bare NiAl(110), surface Al atom (bonded to 6 Ni and 3 Al, and to O of the adsorbate; 0.2 Å above the adsorbate-free surface's top heavy atom) beside intact adsorbed Ti(OMe)4, coverage 1.08 per nm² | r²SCAN+rVV10 | shortest Al–Ni bond length: 2.50 angstrom | max. Al-Ni bond distance: 2.65 angstrom | shortest Al–Al bond length: 2.85 angstrom | upper end of the Al–Al bond-length range: 3.02 angstrom | surface–adsorbate Al–O bond length: 1.84 angstrom